Computed values

1. adsorbate-free, SrO-terminated (001) slab of tetragonal SrTiO₃, etch step Br2(g) → Br (on 1 O and 2 Sr) + Br (on 2 Sr) (Br2 breaking its Br-Br bond), lateral cell area of 1.21 nm²: HSE06-D3(BJ)//r2SCAN+rVV10 (remark: not checked against measurements) activation barrier (from the start of the path) -0.01 eV, transition-state energy (relative to the separated reactants) -1.89 eV, reverse barrier 0.17 eV, overall barrier (largest rise from any state to a later one) 0.00 eV
2. normal spinel magnesium aluminium oxide, point defect B_O: hybrid DFT (HSE06) (remark: this charge state isn't settled) distance from the B atom to its nearest neighbour, Al (charge -3) 1.98 Å, displacement of the B atom from the lattice site (charge -3) 0.24 Å
3. wurtzite gallium mononitride, Nᵢ-B_Ga pair, charge +1, spin 1, about Cs symmetry, nucleus: Ga with 4 N at 1.96 to 2.03 Å, 3.37 Å from the atom with the most spin: DD-PBE0 on HSE06 geometries (remark: the isotropic part lacks core polarization) isotropic ⁶⁹Ga hyperfine coupling a -11.3 MHz, axial ⁶⁹Ga hyperfine coupling b (A∥ = a + 2b) 0.97 MHz
4. adsorbed SiH₄ on an unsupported MoSe₂ monolayer, associative (non-dissociative) adsorption at 0.66 nm⁻²: r2SCAN+rVV10 shortest nonbonded distance from adsorbate Si to surface Se 3.56 Å, largest change in Si-H bond length on adsorption 0.002 Å
5. amorphous SiO2 with 4.1 OH per nm², band of the Si-O stretch of OH bonded to Hf and Si (mixed with the motion of the slab's own bonds; one mode per cell) at the reacting site before the step O-H* + (O)2HfCl2* → (O)3HfCl* + HCl (earlier: HfCl4 binds at O-H and loses Cl as HCl, then the grafted group loses Cl as HCl to another O-H), 1.5 nm² cell: rev-vdW-DF2 (remark: not checked against measurements; one small patch, and a learned potential made the glass) infrared intensity (per cell, field normal to the surface) 39 km/mol
6. substitutional S at the Pt site 1.0 Å below the Si-terminated PtSi(011) surface, off-site relaxation of S, indices for a cell with b < a < c: r2SCAN+rVV10 on rescaled rev-vdW-DF2 geometries (remark: the same calculation in rev-vdW-DF2 missed its lab check on pure metals) substitution energy (S taken from gaseous H2S minus H2, Pt returned to solid Pt) 0.38 eV, segregation energy (from the like site 4.0 Å deep, negative if this site is favored) -2.87 eV
7. Cl atom loss from gaseous MnCl(CO)₃ to form Mn(CO)₃: ωB97M-V//ωB97X-D3(BJ) (remark: not checked against measurements) bond dissociation energy at 0 K 4.20 eV
8. clean (100) surface of tungsten, one impact of a neutral 25 eV He atom, θ = 0° from the surface normal, impact parameters b_1 = 1.29 Å and b_2 = 1.64 Å (both top-layer W), T_slab = 0 K, depth = 0 at the topmost host atom, negative above: r2SCAN molecular dynamics (remark: one trajectory, not a mean) kinetic energy of the projectile (at 61.2 fs) 19.81 eV
9. single Au atom on suspended monolayer h-BN with a six-atom nanopore (one ring missing), 6 rim atoms each saturated by one H: RPBE on r2SCAN+rVV10 geometries (remark: the same calculation in r2SCAN+rVV10 missed its lab check) binding energy (at its deepest site, against the free atom, positive if bound) -0.06 eV, energy relative to the free atom (at the transition state for passing through) 0.81 eV, energy relative to an adatom on the pristine sheet (at its deepest site) -0.13 eV, energy relative to an adatom on the pristine sheet (at the transition state for passing through) 0.62 eV
10. Sn-doped, O-deficient polar orthorhombic Pca2_1 ZrO₂ with Sn on 3.12% of cation sites and uncompensated vacancies on 1.56% of O sites, stress-free, single Zr₃₁SnO₆₃ special quasirandom structure, collective polarization reversal through the Pbcm intermediate with oxygen crossing the cation planes: r2SCAN+rVV10 mean travel of the anions relative to the cations 0.691 Å, effective charge of an anion over its travel -2.06 e
11. reaction MnOCl(g) + e⁻ → MnCl(g) + O⁻(g): r2SCAN-D4//ωB97X-D3(BJ) (remark: not checked against measurements) thermochemical threshold energy at 0 K 2.77 eV
12. reaction intermediate of RhCl(CO)₂(g) + SiH₂Cl₂(g) → Rh(SiHCl₂)(CO)₂(g) + HCl(g), S = 0, has the new Rh–Si bond and the Rh–Cl bond to be cleaved, lacks the other reacting bonds: r2SCAN-D4//ωB97X-D3(BJ) (remark: not checked against measurements) enthalpy at 298 K relative to the separated reactants -90.6 kJ/mol
13. gaseous GeCl3(NHtBu), name: (tert-butylamino)trichlorogermane: ωB97M-V//ωB97X-D3(BJ) N 2p share of the orbital emptied by vertical ionization 71 %, C 2p share of the orbital emptied by vertical ionization 14 %, Cl 3p share of the orbital emptied by vertical ionization 7 %, root-mean-square radius of the orbital emptied by vertical ionization 1.7 Å
14. Cl-adsorbed Mo(100) (θ = 20.2 Cl/nm², initially adsorbate-free surface), reaction 1/2 Cl2(g) → Cl(surface), lateral cell area of 0.79 nm²: r2SCAN+rVV10 (remark: this method missed its lab check; a rebuilt layer, which a real surface needn't reach; r2SCAN+rVV10's magnetism here may be an artefact) mean reaction energy (from zero up to this coverage) -2.01 eV, mean reaction energy (from 15.2 per nm² up to this coverage) -0.89 eV
15. the reaction CH2CHC* → CHCHC* + H* on Al-terminated θ-CuAl2(001): r2SCAN+rVV10//rev-vdW-DF2 (remark: not checked against measurements) reaction energy (each species adsorbed separately) 0.73 eV
16. Rh_W substitutional defect in amorphous Ru₄₆W₂₈N₂₆, mean value over the sites sampled: PBEsol on r2SCAN geometries (remark: not checked against measurements; a learned potential made the glass; only 2 sites gave a value) substitution energy (against bulk Rh and bulk W) 1.03 eV
17. dissociation of adsorbed CH₃CH into adsorbed CH₂CH and H on Rh(211): RPBE//rev-vdW-DF2 (remark: not checked against measurements) reaction energy (each species adsorbed separately) -0.09 eV
18. InGaZnO₄ quenched into the amorphous state at 270 K ps⁻¹, O atom (bonded to 2 Ga and 1 Zn; 3.18 Å from the defect) at interstitial H (charge -1; as H on metal; nearest metals Ga at 1.6 Å, Zn at 2.3 Å, Zn at 2.5 Å, In at 3.1 Å and Ga at 3.1 Å): LAK on r2SCAN geometries (remark: such values missed their lab check; a learned potential made the glass; usually not the lowest form at this charge) quadrupole coupling C_Q of ¹⁷O 5.07 MHz
19. I-loss channel forming VI₃⁻ in DEA to gaseous VI₄: B2GP-PLYP-D3(BJ)//ωB97X-D3(BJ) (remark: not checked against measurements) thermochemical threshold energy at 0 K -0.73 eV
20. solid Ir2(C3H3N2)2(CO)4 (C3H3N2 has SMILES c1cn[n-]c1), molecular crystal, space group Pnma, 4 formula units per primitive cell, hypothetical packing copied from the Rh analogue: rev-vdW-DF2 mean Ir-C bond length 1.860 Å, mean Ir-N bond length 2.075 Å, shortest intermolecular C-C contact 3.25 Å, shortest intermolecular O-H contact 2.46 Å, shortest intermolecular O-O contact 2.90 Å, shortest intermolecular Ir-Ir contact 4.40 Å
21. H atom loss from gas-phase MnH(CO)⁻ to give Mn(CO)⁻: ωB97M-V//ωB97X-D3(BJ) (remark: not checked against measurements; spin-contaminated) dissociation energy at 0 K 2.75 eV
22. otherwise H-passivated Ge(001)-2×1 surface with Si as the topmost atomic layer, reaction Cl* + H* → HCl(g) (recombinative desorption; both atoms leave one Si atom) with both atoms from the first of two neighbouring top atoms that aren't dimerised (SiH-Cl and SiH-H), 2.56 nm² slab cell: RPBE//r2SCAN+rVV10 (remark: not checked against measurements) reaction energy (to the separated products) 1.90 eV, reaction energy (to the adsorbed products, before desorption) 1.79 eV, desorption energy of the gaseous product 0.11 eV
23. ferroelectric orthorhombic hafnium(IV) oxide, point defect Be_Hf: hybrid DFT (HSE06) (remark: this charge state isn't settled) distance from the Be atom to its nearest neighbour, O (charge +2) 1.62 Å, displacement of the Be atom from the lattice site (charge +2) 0.94 Å, distance from the Be atom to its nearest neighbour, O (charge +1) 1.58 Å, displacement of the Be atom from the lattice site (charge +1) 0.98 Å, distance from the Be atom to its nearest neighbour, O (charge 0) 1.62 Å, displacement of the Be atom from the lattice site (charge 0) 0.81 Å
24. amorphous In-Ga-Zn oxide (In:Ga:Zn = 2:1:2), O vacancy holding two H (charge +1; as two H on metals; the missing O was bonded to 3 In and 1 Zn; nearest metals In at 2.0 Å, Zn at 2.1 Å, In at 2.3 Å, In at 2.5 Å and Zn at 3.6 Å): HSE06 on r2SCAN geometries (remark: not checked against measurements; a learned potential made the glass; the structure isn't a minimum in HSE06; this form is never the stable one in HSE06) standard deviation of the whole ESR pattern from In, Ga and H hyperfine splittings 32.9 mT, standard deviation of the whole ESR pattern from In, Ga and H hyperfine splittings (without the nucleus that adds most) 19.1 mT, participation ratio of the spin (as a share of a cell of about 160 atoms) 0.040